According to ωB97X-D3(BJ), the gas-phase oxidative addition Ru(tmm)(CO)2 + Si2H6 → Ru(SiH3)2(tmm)(CO)2 (tmm: trimethylenemethane) (remark: the bond is only partly broken in the product) has a product Si-Si distance (bond broken in the reaction) of 2.75 Å, a Mayer bond order of the broken Si–Si bond in the product of 0.32, a newly formed Ru–Si bond distance in the product of 2.44 Å and a net atomic charge of Ru in the product from Hirshfeld population analysis of 0.26 e. According to optB88-vdW//rev-vdW-DF2, the reaction cyclo[CCH2CH2CHCHCHCH2CH]* → cyclo[CCH2CHCHCHCHCH2CH]* + H* on Al-terminated θ-CuAl2(001) (remark: the same calculation in rev-vdW-DF2 missed its lab check) has an ETS − EIS, with the adsorbed reactant as initial state of 1.26 eV.